{"compound": "In6Se5S", "space_group": "P3m1, trigonal", "method": "rev-vdW-DF2", "heat of formation [eV per atom]": -0.50}
{"compound": "Ba2AlNbO6", "space_group": "Fm-3m", "system": "+1% biaxial strain in the (111) plane", "method": "PBEsol", "remark": "doubtful: the result may have an error that comes from the set-up or the analysis", "harmonic average of the effective mass of holes over crystal directions [mₑ]": 1.271}
{"compound": "C10H10O2S2", "space_group": "C2/c, monoclinic", "system": "(010) in-plane biaxial strain of -1.5%", "method": "HSE06+D3", "calculated Eg (direct) [eV]": 4.784, "E(ε) − E(0) [meV/atom]": 0.591, "mean biaxial stress (tension positive) [GPa]": -0.472}
{"compound": "GeSi4C", "space_group": "Imm2, orthorhombic", "system": "+2.4% [010] uniaxial strain", "method": "PBEsol", "calculated band gap [eV]": 0.00}
{"compound": "ZrMo2S8", "space_group": "C2/m, monoclinic", "method": "r2SCAN+rVV10", "density of states within about 0.4 eV of the Fermi energy [states/eV per atom]": 0.172}
{"compound": "K2NaYCl6", "space_group": "R-3, rhombohedral", "method": "vdW-DF3-opt2", "calculated band gap [eV]": 5.13}
{"compound": "Co6SiSb", "space_group": "P4/mmm", "method": "PBEsol", "density of states within about 0.2 eV of the Fermi energy [states/eV per atom]": 1.414, "spin polarization around the Fermi energy [%]": -34.01, "maximum spin magnetic moment on a single atom [μ_B]": 0.588, "magnetocrystalline anisotropy K per atom (K > 0 for an easy axis) [meV/atom]": 0.016, "magnetocrystalline anisotropy constant K (K > 0 for an easy axis) [MJ/m³]": 0.226, "local orbital moment on the most magnetic species [μ_B]": 0.015}
{"compound": "zinc chloride", "system": "2D sheet, -0.75% in-plane biaxial strain", "method": "PBEsol", "mean distance to the closest neighbouring atom [Å]": 2.438, "vertical height h between the lowest and highest atoms [Å]": 2.747, "shortest Cl nearest-neighbour distance [Å]": 2.438, "maximum first-shell bond length around chlorine [Å]": 2.438}
{"compound": "CuAgCdGeSe2Te2", "space_group": "P1, triclinic", "system": "-2% [010] uniaxial strain", "method": "r²SCAN", "a [Å]": 6.134, "b lattice parameter [Å]": 5.984, "lattice constant c [Å]": 7.258, "ρ_calc [g/cm3]": 5.853, "mean distance to the closest neighbouring atom [Å]": 2.510, "shortest Ag nearest-neighbour distance [Å]": 2.620}
{"compound": "zinc-blende magnesium selenide", "system": "(001) in-plane biaxial strain of +1.5%", "method": "PBEsol", "median ħω of optical transitions [eV]": 5.858, "E(ε) − E(0) [meV/atom]": 1.319, "mean biaxial stress (tension positive) [GPa]": 0.561}
{"compound": "Al4GaAs5", "space_group": "I-4, tetragonal", "method": "LDA", "remark": "doubtful", "electron band mass [mₑ]": 0.32}
{"compound": "vacancy-ordered double perovskite Rb2SnCl6", "space_group": "Fm-3m", "system": "on the lattice of Cs2SnCl6", "method": "PBEsol", "VRH Poisson's ratio": 0.236, "isotropic aggregate VP [km s⁻¹]": 2.158, "vt (polycrystal) [km s⁻¹]": 1.268, "ΘD (elastic) [K]": 133.8}
{"compound": "Sn2Pb3Si3", "space_group": "Amm2", "system": "-1.5% biaxial strain in the (001) plane", "method": "PBEsol", "E(ε) − E(0) [meV/atom]": 2.858, "mean biaxial stress (tension positive) [GPa]": -0.988}
{"compound": "Nb3Mn5Co3Zn", "space_group": "P3m1, trigonal", "system": "-0.75% [0001] uniaxial strain", "method": "PBEsol", "volume [Å^3/atom]": 12.2}
{"compound": "mercury(II) metavanadate", "space_group": "Amm2, orthorhombic", "method": "r²SCAN", "calculated band gap [eV]": 1.57}
{"compound": "InGaAl8As4Bi6", "space_group": "Pm, monoclinic", "method": "PET-MAD-S 1.6 (machine-learned potential)", "volume [Å^3/atom]": 28.9}
{"compound": "W3Mo3Ni2", "space_group": "P4mm", "method": "MS-PBEl", "remark": "doubtful: it includes the strain energy of another functional's geometry", "heat of formation [eV per atom]": 0.16}
{"compound": "Co5Pd3", "space_group": "Pmm2, orthorhombic", "method": "r²SCAN", "magnetization M [μ_B/atom]": 1.32}
{"compound": "Fe5RhNi2", "space_group": "I4/mmm, tetragonal", "method": "PBEsol+DMFT", "largest local d moment surviving at long times in the paramagnet [μ_B]": 1.867, "maximum short-time (τ = 0) d-shell moment [μ_B]": 2.406}
{"compound": "Ag2Nb2SeS5", "space_group": "Cm, monoclinic", "system": "at 3 GPa", "method": "r²SCAN", "remark": "doubtful: the average over energy may be far from the value at the Fermi level itself, and can even change the other way", "density of states within about 0.2 eV of the Fermi energy [states/eV per atom]": 0.452}
{"compound": "TaS2H", "space_group": "R3m", "method": "HSE06+D3(BJ)", "calculated band gap [eV]": 2.57}
{"compound": "delafossite YCuO2", "space_group": "R-3m, rhombohedral", "method": "r²SCAN", "remark": "doubtful", "harmonic average of the effective mass of holes over crystal directions [mₑ]": 3.046}
{"compound": "silicon ditelluride", "space_group": "Pa-3, cubic", "system": "+0.8% [111] uniaxial strain", "method": "HSE06", "density of states within about 0.4 eV of the Fermi energy [states/eV per atom]": 0.473}
{"compound": "Al3In2P2Sb3", "space_group": "Cm", "method": "TASK", "calculated band gap [eV]": 1.76}